At the DD-PBE0 level, interstitial H in amorphous Ga-Zn oxide (Ga:Zn = 1:2) (remark: a learned potential made the glass; the activation energy is too high, to judge by measurements) shows a standard deviation over samples of the long-range migration barrier from the deepest site (charge +1) of 0.16 eV.
According to HISS, an interstitial H atom in amorphous InGaSnZnO of composition In:Ga:Sn:Zn = 2:1:1:2 (remark: a learned potential made the glass; the activation energy is too high, to judge by measurements on In-Ga-Zn oxides) has a standard deviation over samples of the long-range migration barrier from the deepest site (charge +1) of 0.18 eV.
According to hybrid DFT (HSE06), interstitial H in a-InGaZnO4 cooled at a rate of 270 K ps⁻¹ (remark: a learned potential made the glass; the activation energy is too high, to judge by measurements) has a standard deviation over samples of the long-range migration barrier from the deepest site (charge +1) of 0.23 eV.